DFT results

When tetrakis(ethylmethylamido)hafnium adsorbed on a full inhibitor layer of acetic acid (bound by AcOH + NH2* → C2H3O2* + NH3; 4.3 per nm²), less one molecule per cell, on amorphous Si3N4 with 4.3 NH2 and 4.3 NH per nm² (1.16 nm² cell, gas at 10 Pa) is calculated with transition-state theory on rev-vdW-DF2//r2SCAN+rVV10 (remark: not checked against measurements; crowded by its periodic images; one patch of a glass that a learned potential made; the slab has a lower form; with estimated vibrations), the base-10 logarithm of the equilibrium fractional coverage of the intact adsorbate at 250 °C, without reactions is -8.9.